Calculated properties

crystal  system  method  remark  result
Co on the Al site at the Σ11 (113)[1-10] symmetric tilt grain boundary in L1_2 Al3Sc  Al substitutional site, 3.8 Å off the boundary plane, 1 solute/1.11 nm²  r²SCAN  not checked against measurements  E_seg vs. substitutional solute in bulk Al3Sc (E_seg < 0: segregation favored) 0.17 eV
Mn replacing Sc at the coincidence-site interface joining the (111) face of Al3Sc to the Si-terminated (111) face of 3C-SiC  Γ = 1/1.16 atoms/nm², 4:13 interface supercell, twisted by 13.9°, SiC lattice strained 4.1% and 4.1%  r²SCAN  not checked against measurements; an idealized interface, with no sites tried inside the SiC  E_seg at the most stable segregation site, relative to a substitutional site in bulk Al3Sc (negative if bound) -1.41 eV
Ru on Al sites at the coincidence-matched interface of bilayer graphene with Al3Sc(111)  substituting for Al 2.4 Å from the interface plane, one solute atom per 0.87 nm², matched at 3:16 surface cells, rotated by 30°, graphene strained by 1.8% and 1.8%  r2SCAN+rVV10  not checked against measurements; an idealized interface, with no sites tried inside the graphene; an atom of the other material was displaced; the solute relaxes over 1 Å off that site  E_seg vs. substitutional solute in bulk Al3Sc (E_seg < 0: segregation favored) 0.08 eV